Simulation summary

r²SCAN+rVV10 with HSE06 band edges gives the F-43m ScAuSn(110)/P6_3/mmc MoTe2(0001) interface a valence band discontinuity ΔE_v (positive if higher in ScAuSn) of 0.937 eV and a conduction band discontinuity ΔE_c (positive if higher in ScAuSn) of -0.116 eV. r²SCAN+rVV10 with HSE06 band edges gives the P-3m1 Er2O2Se(01-11)/Fm-3m KF(100) interface (remark: 4f levels left out) a valence band discontinuity ΔE_v (positive if higher in Er2O2Se) of 5.19 eV and a conduction band discontinuity ΔE_c (positive if higher in Er2O2Se) of -0.234 eV.